compound  space group  system  method  mean atomic volume [Å3/atom]
LiGe2N3  Cmc21  -  LDA  11
NbZrCN  P4/mmm  +1% equibiaxial strain in (001)  GGA-PBEsol  12
Cd6S3Se2Te  Cm  uniaxial [100] strain of -0.5%  Stillinger-Weber (force field)  27
SnZrPb2O6  Cm  +2.4% equibiaxial strain in (001)  SevenNet-0+D3(BJ) (machine-learned potential)  15